## clean TiN (100) facet, reaction MoO2Cl2 → MoO2Cl* + Cl* at a full inhibitor layer of iodoethane (bound by EtI → C2H5* + I*; 1.7 per nm²), less one molecule per cell,, 1.78 nm² cell
rev-vdW-DF2//r2SCAN+rVV10 results
remark: not checked against measurements; an unconfirmed saddle; its electronic state is in doubt
transition-state energy relative to the separated reactants: -2.64 eV
energy barrier with respect to the adsorbed state: 1.23 eV
change in transition-state energy on inhibition, inhibited minus uninhibited, most favourable site on each surface: 0.62 eV